DFT results

[transition-state theory on r2SCAN+rVV10] low-cristobalite SiO2(101) carrying 4.9 Si-H moieties per nm², reaction Si-H* + SiMe3(NMe2) → Si-NMe2* + SiHMe3 (SiMe3(NMe2) = (dimethylamino)trimethylsilane), 1.63 nm² cell, gas at 10 Pa (remark: this method missed its lab check on sticking probabilities): log10 of the site-normalised net rate (s⁻¹) at 150 °C, parallel reactions not considered = -15.7, log10 of the site-normalised net rate (s⁻¹) at 250 °C, parallel reactions not considered = -13.3, log10 of the site-normalised net rate (s⁻¹) at 350 °C, parallel reactions not considered = -11.6, log10 of the site-normalised net rate (s⁻¹) at 450 °C, parallel reactions not considered = -10.3